DFT results

Pd₄Sr₄Si (P4₂/n, no. 86) | r²SCAN | mean interband ε2 from 800 to 2500 nm 31
PdLiCs₂F₆ (C2/m, no. 12) | r²SCAN | hole mass (along b) 21 m_e | hole mass (at 2° from c) 30 m_e